Simulation summary

Crystal, Symmetry, Functional, Shear modulus [GPa], E-modulus [GPa]
TiFe6Ge6, P6/mmm, DFT (r2SCAN), 89, 222
rhombohedral Tl2ZrI6 (thallium zirconium iodide), "R-3, #148", r²SCAN+rVV10, 5, 12
trigonal Ni7Cu2 intermetallic, "P-31m, #162", DFT (r2SCAN), 91, 237
triclinic CuO6V2, -, r²SCAN+U+rVV10, 50, 129
cubic V6GaSi (vanadium gallium silicide), "Pm-3, #200", DFT (r2SCAN), 77, 203
orthorhombic TlEr3Te2 (thallium erbium telluride), "Immm, #71", r²SCAN+rVV10, 36, 91
double perovskite NiO6Sr2U, -, r²SCAN+U+rVV10, 54, 143
Sc2Au2Tl, P4/mbm, r²SCAN+rVV10, 44, 116
cubic Mg24Zn7MnTe32 (magnesium zinc manganese telluride), "P-43m, #215", r²SCAN+rVV10, 15, 40
cubic ZrAl2 intermetallic, "Fd-3m, #227", DFT (r2SCAN), 104, 244
tetragonal Sc5Pd2Bi intermetallic, "I4/mcm, #140", DFT (r2SCAN), 22, 61
orthorhombic BCSc, "Cmcm, #63", r²SCAN+rVV10, 107, 262
orthorhombic Sc3Rh2In3 intermetallic, "Cmcm, #63", DFT (r2SCAN), 27, 72
tetragonal Zr2Ir intermetallic, "I4/mcm, #140", DFT-PBEsol, 31, 85
Sc10As3Te3, P-62m, DFT-PBEsol, 48, 122
Tb2Pt12Si7, P-3, DFT (r2SCAN), 61, 166
BaPbF6, R-3m, DFT (r2SCAN), 22, 58
hexagonal NdPt3Cu2 intermetallic, "P6/mmm, #191", DFT (r2SCAN), 74, 194
tetragonal BaCu2O2 (barium copper oxide), "I41/amd, #141", r²SCAN+rVV10, 23, 64
rhombohedral Co4GaGe3 (cobalt gallium germanide), "R3, #146", DFT-PBEsol, 83, 217
cubic AsTe, "Fm-3m, #225", r²SCAN+rVV10, 24, 65
orthorhombic Sr2AuZn intermetallic, "Amm2, #38", r²SCAN+rVV10, 14, 37
rhombohedral Bi2MgMnO6 (bismuth magnesium manganese oxide), "R3, #146", DFT (r2SCAN), 61, 155
tetragonal MgZr2Be2 intermetallic, "P4/mbm, #127", DFT (r2SCAN), 60, 150
HgGaSbTe, R3m, DFT (r2SCAN), 22, 58
monoclinic K2Ag4Se3 (potassium silver selenide), "C2/m, #12", DFT (r2SCAN), 13, 34
orthorhombic CsY3O5 (cesium yttrium oxide), "Pnma, #62", r²SCAN+rVV10, 34, 90
orthorhombic Rb2Cu2ZrTe4 (rubidium copper zirconium telluride), "C222, #21", r²SCAN+rVV10, 16, 41
monoclinic Nb2O15P4, "P21, #4", DFT (r2SCAN), 35, 80
NiAs-type SbTi, -, DFT (r2SCAN), 48, 122
rhombohedral Zr3C2 (zirconium carbide), "R-3m, #166", DFT-PBEsol, 81, 205
PmAg3Te3, R-3, r²SCAN+rVV10, 14, 39